First-principles data

* PtSe2 on Bi2Se3: r²SCAN+rVV10 with HSE06 band edges E_c(PtSe2) - E_c(Bi2Se3) 1.26 eV
* 1L-Mg(OH)2/1L-WSi2N4: r²SCAN+rVV10 with HSE06 band edges E_c(Mg(OH)2) - E_c(WSi2N4) 2.03 eV
* 1L-HfS2/1L-PtSe2: r²SCAN+rVV10 with HSE06 band edges E_c(HfS2) - E_c(PtSe2) -0.718 eV
* 1L-phosphorene/1L-MoTeSe: r²SCAN+rVV10 with HSE06 band edges E_c(phosphorene) - E_c(MoTeSe) 0.365 eV
* 1L-LaOCl/1L-MoTe2: r²SCAN+rVV10 with HSE06 band edges E_c(LaOCl) - E_c(MoTe2) 1.52 eV
* 1L-PtSTe/1L-MoTe2: r²SCAN+rVV10 with HSE06 band edges E_c(PtSTe) - E_c(MoTe2) -0.0483 eV
* 1L-BN/1L-PtO2: r²SCAN+rVV10 with HSE06 band edges E_c(BN) - E_c(PtO2) 3.76 eV
* 1L-HfSe3/1L-GaS: r²SCAN+rVV10 with HSE06 band edges E_c(HfSe3) - E_c(GaS) -1.11 eV
* 1L-SrFI/1L-CdPSe3: r²SCAN+rVV10 with HSE06 band edges E_c(SrFI) - E_c(CdPSe3) 2.08 eV
* PbFI on HfSSe: r²SCAN+rVV10 with HSE06 band edges E_c(PbFI) - E_c(HfSSe) 0.575 eV
* CdI2 on PtTe2: r²SCAN+rVV10 with HSE06 band edges E_c(CdI2) - E_c(PtTe2) 0.312 eV
* 1L-WSeS/1L-PtTe2: r²SCAN+rVV10 with HSE06 band edges E_c(WSeS) - E_c(PtTe2) -0.00936 eV
* 1L-WTeS/1L-MoSeTe: r²SCAN+rVV10 with HSE06 band edges E_c(WTeS) - E_c(MoSeTe) -0.893 eV
* 1L-BiOBr/1L-MoS2: r²SCAN+rVV10 with HSE06 band edges E_c(BiOBr) - E_c(MoS2) -0.685 eV
* 1L-SnO/1L-GaS: r²SCAN+rVV10 with HSE06 band edges E_c(SnO) - E_c(GaS) 1.38 eV
* Mo0.75W0.25Se2 on SnSe2: r²SCAN+rVV10 with HSE06 band edges E_c(Mo0.75W0.25Se2) - E_c(SnSe2) 1.29 eV
* 1L-MoSe2/1L-CdPSe3: r²SCAN+rVV10 with HSE06 band edges E_c(MoSe2) - E_c(CdPSe3) 0.0330 eV
* 1L-WSeTe/1L-HfNI: r²SCAN+rVV10 with HSE06 band edges E_c(WSeTe) - E_c(HfNI) 0.692 eV
* 1L-PtTe2/1L-HfSSe: r²SCAN+rVV10 with HSE06 band edges (remark: unreliable, as it has next to no gap) E_c(PtTe2) - E_c(HfSSe) 0.631 eV
* 1L-Mo0.25W0.75Te2/1L-SnS: r²SCAN+rVV10 with HSE06 band edges E_c(Mo0.25W0.75Te2) - E_c(SnS) -0.648 eV